First-principles data

formula  case  functional  remark  infrared intensity (per cell, field normal to the surface) [km/mol]
α-cristobalite SiO2(101) with 4.9 single silanols per nm²  band of the O-H stretch of hydrogen-bonded OH bonded to Si (the highest in wavenumber of 4 such; one mode per cell) at the reacting site before the step Si-O-H* + HfCl4 → Si-O-HfCl3* + HCl (earlier: SiCl4 binds at O-H and loses Cl as HCl, then H2O replaces the grafted group's Cl with OH, releasing HCl (three times)), 1.6 nm² cell  rev-vdW-DF2  not checked against measurements  140